When Agᵢ in Mg₂Se₄Sn (space group P4₁22, #91) is calculated with r²SCAN+rVV10, the change in total magnetization of the cell upon insertion of one Ag atom is 0.00 Bohr magnetons.

We ran r²SCAN+rVV10 on interstitial Ag in Mg8Sn3Se14 (space group P2/c) and found that its change in total magnetization of the cell upon insertion of one Ag atom is 0.00 Bohr magnetons.